At the r²SCAN+rVV10 level, SeBr2 (Fd-3m) shows a wavelength of the reflectance dip of 470 nm and a minimum reflectance of the dip of 16 %. According to r²SCAN, InCu2Pt5 (Pbam) has a width of the hyperbolic frequency range of 0.00 eV and a mean imaginary part of the interband dielectric function from 800 to 2500 nm of 63. According to r²SCAN, Ga4CoSr (Pmma) has an imaginary part of the interband dielectric function at 0.5 eV of 27, an imaginary part of the interband dielectric function at 0.75 eV of 20, an imaginary part of the interband dielectric function at 1 eV of 20, an imaginary part of the interband dielectric function at 1.25 eV of 29, an imaginary part of the interband dielectric function at 1.5 eV of 34 and an imaginary part of the interband dielectric function at 2 eV of 26. At the r²SCAN level, Al2Cu2La3 (Immm) shows a real part of the dielectric constant at a wavelength of 633 nm of -6.3 and an imaginary part of the relative permittivity at 633 nm of 17. At the r²SCAN + SOC level, monoclinic dibarium magnesium disilicate shows a valence-band spin-splitting energy of 0.00 meV, a linear-in-k valence-band spin-splitting parameter of 0.00 eV Å, a conduction-band spin splitting Δ_c of 0.00 meV and a spin-splitting parameter α of the conduction band of 0.00 eV Å. At the r²SCAN+rVV10 level, HfBaBr6 (C2/m) shows an average electron effective mass of 1.30 mₑ. According to r²SCAN+U, Na2Mn(SO4)2 (C2/c) has a volume per atom of 12.2 Å³/atom. According to r²SCAN, IrCo2Nb (P4/mmm) has a DOS at E_F with SOC of 0.57 per eV per atom and a cohesive energy including spin-orbit coupling of 5.75 eV/atom.